Calculated properties

Formula & System & Theory & Remark & Segregation energy from the film's middle (negative if favorable) [eV per Ca] \\
\hline
(100) slab in vacuum with 7 cation layers cleaved from bulk rock-salt MgO (space group Fm-3m) & 3×3 cell, bare, doped with 1 Ca for Mg per 79 Å² cell, dopants in the second cation layer & LDA on r²SCAN+rVV10 geometries & the same calculation in r2SCAN+rVV10 missed its lab check & -0.021 \\
unsupported 6-cation-layer (001) slab cleaved from ferroelectric o-HfO2 (Pca21) & c-axis polarization, 1×2 cell (52 Å²) containing 1 O vacancy and 1 Ca in place of Hf, the dopants in the outermost cation plane on the P− side, with 2 OH⁻ adsorbed on P+ and 2 H⁺ on P− & LDA on r²SCAN+rVV10 geometries & the same calculation in r2SCAN+rVV10 missed its lab check & -0.981 \\